{"formula": "InSSbSe2", "sg": "P3m1", "case": "-0.5% axial strain in the [11-20] direction", "xc": "HSE06+D3(BJ)", "onset of strong absorption (10 per μm) [eV]": 1.930, "reflectance at 589 nm [%]": 45.51, "refractive index at 589 nm": 4.964, "extinction coefficient at 589 nm": 0.931, "refractive index at 193 nm": 1.048, "extinction coefficient at 193 nm": 1.925}
{"formula": "Sb2STe2", "sg": "P2/m", "case": "+2% uniaxial strain along [010]", "xc": "r2SCAN+rVV10", "median energy of the optical transitions [eV]": 1.810, "energy relative to the unstrained cell [meV/atom]": 2.214, "uniaxial stress, positive in tension [GPa]": 1.178}
{"formula": "Pt2Se8TaV", "sg": "P-1", "xc": "r2SCAN+rVV10", "density of states within about 0.4 eV of the Fermi level [states/eV per atom]": 0.351, "spin polarisation near the Fermi level [%]": 53.49, "largest spin moment on one atom [μB]": 1.787}
{"formula": "TiRhCoCu", "sg": "Pmmm", "xc": "mBEEF", "magnetic moment [μB per atom]": 0.22}
{"formula": "BiHInRb", "sg": "P3m1", "case": "keeping the RbGaBiH lattice", "xc": "DFT (PBEsol)", "electron effective mass [electron masses]": 0.04}
{"formula": "CuPt-ordered AsGa2P", "xc": "GW (G0W0 from PBE)", "calculated band gap [eV]": 1.82, "measured": "GaP0.5As0.5 (alloy, F-43m): band gap 2.05 eV"}
{"formula": "AlCoGaSc", "sg": "Cmc21", "xc": "TM", "density of states within about 0.2 eV of the Fermi level [states/eV per atom]": 0.689}
{"formula": "Pt2SnU", "sg": "P63/mmc", "case": "(0001) in-plane biaxial strain of +2.4%", "xc": "DFT (PBEsol)", "strain normal to the (0001) plane [%]": -3.531}
{"formula": "Ag6AlTi", "sg": "Pmm2", "xc": "DFT-LDA", "calculated band gap [eV]": 0.00}
{"formula": "NaSnBr3", "sg": "P1", "xc": "DFT-LDA", "remark": "doubtful: it includes the strain energy of another functional's geometry", "formation energy [eV per atom]": -1.41}
{"formula": "CNbV2", "sg": "Cmcm", "xc": "r2SCAN meta-GGA", "density of states within about 0.2 eV of the Fermi level [states/eV per atom]": 0.461}
{"formula": "Ag4S6SiSn", "sg": "Cm", "case": "+3% shear deformation between [100] and [010]", "xc": "HSE06 hybrid DFT", "mean distance to the nearest neighbour [Å]": 2.328, "shortest distance from S to its first shell of neighbours [Å]": 2.087}